{"compound": "rutile tin(IV) oxide", "space_group": "#136", "system": "Nb_Sn–Ga_Sn center, charge +1, spin 1/2, about Cs symmetry, nucleus: Sn with 6 O at 2.05 to 2.09 Å, 4.72 Å from the atom with the most spin, mean of 2 alike", "method": "PBEsol on HSE06 geometries", "remark": "the isotropic part lacks core polarization", "¹¹⁹Sn isotropic hyperfine parameter [MHz]": 34.2, "¹¹⁹Sn dipolar hyperfine coupling T (A∥ = a_iso + 2T) [MHz]": -0.35}